HSEsol predicts that barium aluminum niobate (P4/mmm, #123) has a calculated bandgap energy of 1.59 eV. GGA-PBEsol predicts that a 2D sheet of PtPI (strained +4% along both in-plane axes) has a calculated bandgap energy of 0.39 eV. rev-vdW-DF2 predicts that omega-phase zirconium has a calculated bandgap energy of 0.00 eV. When Zr (P6/mmm) is measured, the band gap is 0 eV (ω, a metal, no gap). r²SCAN predicts that GeSi5N8 (Pm, #6) ((001)-plane biaxial strain: +2%) has a calculated bandgap energy of 4.34 eV. GGA-PBE predicts that MoReS4 (P-3m1) (at 2 GPa) has a calculated bandgap energy of 0.00 eV. GLLB-SC gives NaLiTaNbO6 (R3, #146) a calculated bandgap energy of 5.63 eV. LAK gives B1 scandium nitride a calculated bandgap energy of 0.59 eV. In the lab, it shows a band gap of 0.9 eV. PBE0@PBE gives Al8Te2Se3S3 (Cm, #8) ((100)-plane biaxial strain: -0.75%) a calculated bandgap energy of 2.48 eV.